First-principles data

compound  space group  system  functional  remark  result
CH3C(CH2)NC(CH2)NC(CH3)CH3 on the Al/Cu-terminated η2-CuAl(001) surface, with a the longest and b the shortest cell axis  -  -  RPBE//rev-vdW-DF2  the same calculation in rev-vdW-DF2 missed its lab check  formation energy (gas-phase references: CH4, NH3, H2) 9.87 eV
Co(CH2CHCH2) on the Co/Si-terminated (110) surface of CoSi2  -  -  r²SCAN+rVV10//rev-vdW-DF2  the same calculation in rev-vdW-DF2 missed its lab check  E_form (ref. Co(s), CH4(g), H2(g)) 1.73 eV
SiHI2 adsorbed on the Si-terminated TaSi2(10-12) surface pre-covered by 7.9 Br nm⁻²  -  1.53 nm² surface supercell  r²SCAN+rVV10//rev-vdW-DF2  the same calculation in rev-vdW-DF2 missed its lab check on clean surfaces; the surface itself rearranges; the layer has a lower arrangement that the search missed; may include a further rebuilding of the surface  formation energy (gas-phase references: HI, SiH4, H2) -1.02 eV
atomic Mo adsorbed on Si-terminated Mo3Si(110) precovered with 11.8 Si per nm²  -  1.35 nm² cell  optB88-vdW//rev-vdW-DF2  the same calculation in rev-vdW-DF2 missed its lab check on clean surfaces; the surface itself rearranges  ΔE_f (reference: Mo(s)) 0.40 eV; ΔE_ads relative to the clean surface (positive = weaker adsorption) -0.79 eV
CHOH(ads) on Ir(111) with an initial EtCp coverage of 1.2 per nm²  -  1.61 nm² surface supercell  rev-vdW-DF2  this method missed its lab check on clean surfaces  formation energy (gas-phase references: CH4, H2O, H2) 1.05 eV
CHCHCCCHCHCCH adsorbed on Rh(100)  -  -  r²SCAN+rVV10//rev-vdW-DF2  the same calculation in rev-vdW-DF2 missed its lab check  E_f (vs. CH4(g), H2(g)) 7.76 eV
interstitial hydrogen near the interface between nitrided SiO2 and 4H-SiC(11-20)  -  2.1 Å into the amorphous SiO2 from interface 1, bonded to 1 N at charge +1, bonded to 1 Si at charge -1, Fermi level at the VBM of 4H-SiC, against H2 molecules  HISS  one site in one model; not checked against measurements  E^f (q = -1) 4.24 eV
SiHN(C(CH3)(NCH3))(CH3) adsorbed on Ni/Si-terminated NiSi(010) (axes b < a < c)  -  -  RPBE//rev-vdW-DF2  the same calculation in rev-vdW-DF2 missed its lab check  ΔE_form (ref. CH4(g), NH3(g), SiH4(g), H2(g)) 4.64 eV
As vacancy near the interface of Al2O3 on cation-terminated In0.5Ga0.5As(001)  -  4.9 Å into the In0.5Ga0.5As from interface 1, the upper cation-terminated (001) face of In0.5Ga0.5As against Al2O3, at a site bonded to 2 Ga + 2 In, Fermi level at the VBM of In0.5Ga0.5As, against grey As  HSE06  one site in one model; not checked against measurements  E^f (q = -1) 3.67 eV
CH3O adsorbed on the Ru(0001) surface precovered with 5.9 × 10^14 Cl atoms/cm²  -  1.02 nm² surface supercell  optB88-vdW//rev-vdW-DF2  the same calculation in rev-vdW-DF2 missed its lab check on clean surfaces  formation energy (gas-phase references: CH4, H2O, H2) 0.60 eV; ΔE_ads relative to the clean surface (positive = weaker adsorption) 0.32 eV
HCO adsorbed on Mo(110) precovered with 12.5 CO per nm²  -  1.12 nm² cell  RPBE//rev-vdW-DF2  the same calculation in rev-vdW-DF2 missed its lab check on clean surfaces  formation energy (gas-phase references: CH4, H2O, H2) 3.04 eV; ΔE_ads relative to the clean surface (positive = weaker adsorption) 2.09 eV
RuAl  No. 221  neutral Ru monovacancy, element-rich limits at μ_i = μ_i(pure element) or where a vacancy formation energy reaches zero, other compounds neglected  r²SCAN  not checked against measurements  defect formation energy (Ru-rich) 1.78 eV; defect formation energy (Al-rich) 0.35 eV
Hf on the Si site near the interface of HfO2 on Si(001)  -  2.7 Å into the Si from interface 2, the lower (001) face of Si against HfO2, at a site bonded to 4 Si, Fermi level at the VBM of Si, against hcp Hf and Si  r²SCAN  one site in one model; not checked against measurements  E^f (q = -1) 3.07 eV
SiHCl2 adsorbed on Si-terminated C54-TiSi2(111) precovered with 5.9 I per nm²  -  1.36 nm² cell  rev-vdW-DF2  this method missed its lab check on clean surfaces; the surface itself rearranges; an adsorbed state may be short-lived; the layer has a lower arrangement that the search missed  formation energy (gas-phase references: HCl, SiH4, H2) -1.60 eV; ΔE_ads relative to the clean surface (positive = weaker adsorption) 0.70 eV
CH3C(CH2)(CH3)NH2/Co(0001) adsorption system  -  -  r²SCAN+rVV10//rev-vdW-DF2  the same calculation in rev-vdW-DF2 missed its lab check  formation energy (gas-phase references: CH4, NH3, H2) 2.35 eV
interstitial O in amorphous Ga-Zn oxide (Ga:Zn = 1:2)  -  at a site where it rests at charge 0 as a peroxide ion, with O bonded to Zn at 1.97 Å, Ga at 2.21 Å, Zn at 2.24 Å, and O bonded to Zn at 1.93 Å, Zn at 2.00 Å, Fermi level at the conduction band minimum, against ½O2  r²SCAN  a learned potential made the glass; not checked against measurements, and a related check on crystals missed; one site in one model; includes a lasting rearrangement of the glass  defect formation energy E^f[X^q] for q = -2 -1.81 eV